Calculated properties

Q: What does r2SCAN+rVV10 give for N adsorbed on clean Ir(111), coverage 5.2 nm⁻² (0.76 nm² cell) (remark: from a provisional projection)?
A: The mean ICOHP of the intact Ir–Ir back bonds before modification, for surface Ir bonded to 1 N of the added atoms is -1.53 eV and the average back-bond ICOHP to Ir after surface modification (unbroken bonds, surface Ir with 1 added N) is -1.33 eV.